Within HSE06 ΔSCF on r²SCAN geometries, a hydroxyl's O at interstitial H (charge -1; with two electrons trapped on metals) in non-crystalline InGaZnO4 formed by cooling at 3 kelvin per picosecond (remark: a learned potential made the glass; without the cell's charged background, about 0.2 eV higher per unit of positive charge; some sites may ionize in a larger cell; some sites aren't minima in HSE06; most sites include a lasting rearrangement of the glass; most sites are probably less stable than at charge +1) is found to have a ΔE_B(O 1s) relative to the O average in the defect-free film (mean of 28 sites) of 1.02 eV, an O 1s BE shift vs. the defect-free film's O mean (lowest of 28 sites) of -0.07 eV, an O 1s core-level binding energy shift relative to the O average in the defect-free film (maximum over 28 sites) of 2.19 eV, a mean core-level binding-energy shift ΔE_B of O 1s (3 sites bonded to 1 Ga and 1 Zn, zero at the O average of the defect-free film) of 1.18 eV, a mean core-level binding-energy shift ΔE_B of O 1s (3 sites bonded to 2 In and 1 Zn, zero at the O average of the defect-free film) of 1.35 eV and a mean core-level binding-energy shift ΔE_B of O 1s (4 sites bonded to 1 In and 1 Ga, zero at the O average of the defect-free film) of 0.89 eV.